At the r²SCAN+rVV10 level, a free-standing (001) film of 10 cation layers cut from α-PbO2-type (Pbcn) TiO2 (indexed on a 4.5 × 5.5 × 4.9 Å cell, bare) (remark: not checked against measurements) shows a surface stress along the 4.54 Å cell edge (tensile positive) of 0.42 N/m, a tension-positive surface stress at right angles to the cell's 4.54 Å side of 0.47 N/m and a magnitude of the shear component of the surface stress along the 4.54 Å axis of 0.02 N/m.